Calculated properties

1. wurtzite GaN in P63mc, Mn on Ga's site next to interstitial H, charge +1, spin 2, about Cs symmetry, nucleus: Ga with 4 N at 1.94 to 1.97 Å, 3.34 Å from the atom with the most spin, mean of 2 alike: PBEsol on HSE06 geometries (remark: the isotropic part lacks core polarization) isotropic ⁶⁹Ga hyperfine coupling a 27.4 MHz, axial ⁶⁹Ga hyperfine coupling b (A∥ = a + 2b) 1.46 MHz